{"formula": "intermetallic Zr4PtZn", "sg": "C2/m", "xc": "DFT (PBEsol)", "min. internuclear distance [Å]": 2.856}
{"formula": "Zn3MgS3Se (010)", "sg": "Cm", "case": "slab thickness = 5.8 Å", "xc": "TPSS", "calculated band gap [eV]": 2.99}